Computed values

[DFT (PBEsol)] Ca₂HfTiO₆ (I4/m), +2.4% uniaxial strain along [100]: energy relative to the unstrained cell = 4.235 meV/atom, uniaxial stress, positive in tension = 4.978 GPa
[DFT (PBEsol)] Sc₃RuRh₂Ga₃ (P6̄2m): density = 7.458 g/cm³, mean distance to the nearest neighbour = 2.651 Å, lattice constant a = 7.278 Å, lattice constant c = 3.159 Å, mean distance from the Rh site to its 9 nearest neighbours = 2.719 Å
[hybrid DFT (HSE06)] Ba3FeSn2O9 (P-3m1), at 2.5 GPa: net magnetic moment = 0.27 μB/atom
[LDA+U] CsK₂Cr₃Te₆ (C2/m), no spin (remark: doubtful: it includes the strain energy of another functional's geometry): energy relative to the ferromagnetic start = 2307 meV per Cr atom
[DFT (PBEsol)] Hf₃TiC₂S₂ (P6̄m2): density of states within about 0.4 eV of the Fermi level = 0.227 states/eV per atom, energy relative to the P3m1 order = 2.086 meV/atom
[PET-OMAD-S (machine-learned potential)] ZrScP₄ (P6/mmm): lowest optical phonon at the zone centre (negative if imaginary) = 25.27 cm⁻¹
[DFT (r2SCAN)] BaZrPI (R3m) (remark: doubtful: the average over energy may be far from the value at the Fermi level itself, and can even change the other way): density of states within about 0.2 eV of the Fermi level = 0.349 states/eV per atom
[DFT (LDA)] TaPt₂S₂Se₄ (P3m1), +2% uniaxial strain along [11-20]: calculated band gap = 0.00 eV
[rVV10] C3H9ISn (P21/m), at 3 GPa (remark: without LO-TO splitting): highest zone-center phonon frequency = 3126 cm-1
[DD-r2SCANH] CsRbMg₂Bi₂ (P4mm): calculated band gap = 1.28 eV
[LDA (VWN)] TiMn₂Ga (Fm3̄m), on the lattice of TiRu2Ga (remark: doubtful): density of states within about 0.2 eV of the Fermi level = 0.690 states/eV per atom, mean Fermi velocity = 1.700 10⁵ m/s, spin polarisation near the Fermi level = -76.26 %, largest spin moment on one atom = 1.840 μB
[hybrid DFT (HSE06)] CTe₂ (Pa3̄), at 2 GPa: calculated smallest direct gap = 1.444 eV